Calculated properties

rhombohedral Ti4HfCN4 (space group R3m, No. 160)
functional: DFT-PBE
remark: doubtful: it includes the strain energy of another functional's geometry
E_form: -1.56 eV per atom

hexagonal La2HfN2S2 (space group P-6m2, No. 187)
functional: DFT-PBEsol
remark: doubtful: it includes the strain energy of another functional's geometry
E_form: -1.60 eV per atom

tetragonal Ti2Pt2GeSi (space group P-4m2, No. 115)
functional: DFT (r2SCAN)
E_form: -1.02 eV per atom

GeBi2Sb2Te7 (space group P3m1)
functional: rev-vdW-DF2
E_form: -0.16 eV per atom